Task: estimate the harmonic transition-state theory on RPBE//rev-vdW-DF2 result for H$_{2}$O* dissociation to OH* and H* on the Ru(0001) surface with 1.9 preadsorbed EtCp ligands per nm² (1.59 nm² surface supercell) (remark: any barrier to entering the layer is left out).
Answer: log10(reaction probability per collision from the gas) at 300 °C, site blocking by the layer ignored -9.4

Q: What does harmonic transition-state theory on r²SCAN+rVV10//rev-vdW-DF2 give for CH$_{3}$CH$_{2}$OH* → CH$_{3}$CH$_{2}$O* + H* on Rh(111) precovered with 6.0 Cl/nm² (1.01 nm² surface supercell) (remark: the same calculation in rev-vdW-DF2 missed its lab check on clean surfaces' barriers; any barrier to entering the layer is left out; the slab's lower magnetic state isn't used)?
A: The log10(reaction probability per collision from the gas) at 300 °C, site blocking by the layer ignored is -3.6.

Q: What does harmonic transition-state theory on rev-vdW-DF2 give for HCOOH* → COOH* + H* on Mo(110) precovered with 5.3 Br/nm² (1.12 nm² surface supercell) (remark: this method missed its lab check on clean surfaces' barriers; the barrier may be too high, as the path starts above the reactants' lowest state; the layer rearranges into a higher form than its reference, and a lower one may exist; any barrier to entering the layer is left out)?
A: The log10(reaction probability per collision from the gas) at 300 °C, site blocking by the layer ignored is 0.0.

Task: estimate the harmonic transition-state theory on rev-vdW-DF2 result for the reaction CH3CH(CH3)OH* → CH3CH(CH2)OH* + H* on Ir(111) precovered with 11.6 F per nm² (1.03 nm² cell) (remark: this method missed its lab check on clean surfaces' barriers; any barrier to entering the layer is left out; may be too fast, as any rise to the separated fragments isn't counted).
Answer: log10(reaction probability per collision from the gas) at 300 °C, site blocking by the layer ignored 0.0

Task: estimate the harmonic transition-state theory on RPBE//rev-vdW-DF2 result for the reaction AlH(CH3)2* → Al(CH3)2* + H* on Al-terminated θ-CuAl2(001) precovered with 2.2 acac per nm² (1.83 nm² cell, acac: acetylacetonate) (remark: the layer has a lower arrangement that the search missed; the surface itself rearranges; counts from the reactant's rearranged layer).
Answer: log10(reaction probability per collision from the gas) at 300 °C, site blocking by the layer ignored -7.1

Q: What does harmonic transition-state theory on RPBE//rev-vdW-DF2 give for the splitting of adsorbed SiH$_{3}$N(CH$_{3}$)$_{2}$ into adsorbed SiH$_{2}$N(CH$_{3}$)$_{2}$ and one hydrogen adatom on the silicon-terminated (10-11) plane of hexagonal MoSi$_{2}$?
A: The reactive sticking coefficient at 300 °C (log10) is -15.0.